Simulation summary

Formula  Symmetry  Case  Functional  e²qQ/h of ²⁷Al [MHz]  Integrated spin magnetization in the atom's Voronoi volume [electrons]
wurtzite AlN  P63mc  Y on Al's site, charge +1, spin 1/2, about Cs symmetry, nucleus: Al with 4 N at 1.86 to 1.90 Å, 5.27 Å from the atom with the most spin, mean of 2 alike  DD-PBE0 on HSE06 geometries  2.39  0.000
corundum (aluminum oxide)  -  Ta substitutional on Al, charge 0, spin 1, about C3 symmetry, nucleus: Al with 6 O at 1.84 to 1.97 Å, 2.85 Å from the atom with the most spin, mean of 3 alike  DD-PBE0 on HSE06 geometries  -2.21  0.006